Bi3InS6 (space group P21/m)
functional: r2SCAN+rVV10
field gradient Vzz (In): -11.3 ×10²¹ V/m²
field gradient's asymmetry (In): 0.24
quadrupole coupling size (In): 211 MHz
highest NQR line (In): 35.0 MHz

Ga3GdNi2 (space group P6/mmm, No. 191)
functional: DFT-r2SCAN
states at the Fermi level: 0.48 per eV per atom

BiIn5 (space group R32, No. 155)
functional: DFT-r2SCAN
width of hyperbolic range: 0.00 eV
mean interband ε2 from 800 to 2500 nm: 84

Br4Cl2Rb2Tc (space group I4/mmm, No. 139)
functional: r2SCAN+rVV10
mean Bader charge (Rb): 0.87 e
mean Bader charge (Tc): 1.53 e
mean Bader charge (Br): -0.52 e
mean Bader charge (Cl): -0.59 e

Au3Ba8Pt (space group C222, No. 21)
functional: DFT-r2SCAN
volume: 49 Å³ per atom

RbRu2O8 (space group R-3m)
functional: DFT-r2SCAN
nearest neighbours (Ru–O): 1.70 Å
nearest neighbours (Rb–O): 2.95 Å

Ag2Al3 (space group R-3m)
functional: DFT-r2SCAN
nearest neighbours (Al–Al): 2.76 Å
nearest neighbours (Ag–Al): 2.77 Å

Ca2Al2Se5 (space group P-3m1)
functional: r2SCAN+rVV10
energy above hull: 85 meV/atom
cohesive energy: 4.35 eV/atom
density: 3.79 g/cm³

Sc6YZr (space group P-6m2, No. 187)
functional: DFT-r2SCAN
elastic constant (C11): 104 GPa
elastic constant (C12): 43.8 GPa
elastic constant (C13): 32.3 GPa
elastic constant (C33): 96.6 GPa
elastic constant (C44): 34.9 GPa

Y2Sn3Sb (space group I41/amd)
functional: DFT-r2SCAN
elastic constant (C11): 114 GPa
elastic constant (C12): 51.2 GPa
elastic constant (C13): 42.0 GPa
elastic constant (C33): 74.5 GPa
elastic constant (C44): 39.6 GPa
elastic constant (C66): 61.0 GPa

Br4CoK2 (space group P21/m, No. 11)
functional: r2SCAN+U+rVV10
largest spin moment within a sphere: 2.59 μB

CaPu2Se4 (space group I-42d, No. 122)
functional: DFT-r2SCAN
energy above hull: 13 meV/atom
cohesive energy: 4.71 eV/atom
density: 8.06 g/cm³
formation energy with spin-orbit coupling: -2.015 eV/atom